Computed values

Calculations on Cs2F10SbTl5 in P4mm with HSE06 yield a calculated E_gap of 4.06 eV.
Calculations on Li2MnO2 in P42/nmc (double counting: following, kelvin: 600) with PBEsol+DMFT at 600 K yield a DMFT magnetic-ion character of the band-edge states (lesser of the two edge values, 0 if there is no gap or a broad band defines it) of 0.0 %.
Calculations on C3Li2Mg3N12 in C2/m with r2SCAN+rVV10 yield a mass per unit volume of 2.27 g/cm³, a formation energy ΔE_cp relative to the most competing phases of 52 meV atom⁻¹ and a cohesive energy (E_coh) of 5.02 eV atom⁻¹.
With r2SCAN, we obtain for Na2CuFe3O8 in P1 an average volume per atom of 11.5 Å^3/atom.
Calculations on F6KSb in Ccce with r2SCAN yield a calculated E_gap of 6.29 eV.
With r2SCAN, we obtain for CuSc2Si2 in P4/mbm a mass per unit volume of 4.21 g/cm³, a formation energy ΔE_cp relative to the most competing phases of 74 meV atom⁻¹, a cohesive energy (E_coh) of 4.95 eV atom⁻¹ and a density of states at the Fermi level of 0.52 per eV per atom.
Calculations on Sr2Pd in Pnma with r2SCAN yield a mass per unit volume of 4.77 g/cm³, a cohesive energy (E_coh) of 2.97 eV atom⁻¹ and a density of states at the Fermi level of 0.378 per eV per atom.
Calculations on LaB2N3 in Cmc21 with r2SCAN yield a net magnetization of 0.00 μ_B/atom.
With PBEsol+DMFT at 600 K with a fixed double counting, we obtain for Heusler Co2NbSn (double counting: fixed, kelvin: 600) a DMFT magnetic-ion character of the band-edge states (lesser of the two edge values, 0 if there is no gap or a broad band defines it) of 0.0 %.
With r2SCAN+U, we obtain for MnCrF6 in P2/m a ΔH_f of -2.86 eV atom⁻¹.
Calculations on Cu2HfK2Se4 in C2/m with HSE06 yield a calculated smallest direct gap of 0.66 eV.
Calculations on BaIn2Te4 in Cccm (temperature: 300) with Boltzmann equation in r2SCAN yield an isotropic average of the lattice thermal conductivity tensor at room temperature (Boltzmann transport, r2SCAN meta-GGA) of 1.25 W/mK, a lowest principal lattice thermal conductivity at room temperature from the phonon Boltzmann equation with r2SCAN force constants of 0.98 W/mK, a lattice thermal conductivity anisotropy ratio κ_max/κ_min at room temperature (BTE, r2SCAN) of 1.83, an average frequency-normalised phonon linewidth at room temperature (Boltzmann transport, r2SCAN) of 1.8 % and a relative coherence contribution to the lattice thermal conductivity at room temperature (BTE, r2SCAN) of 5 %.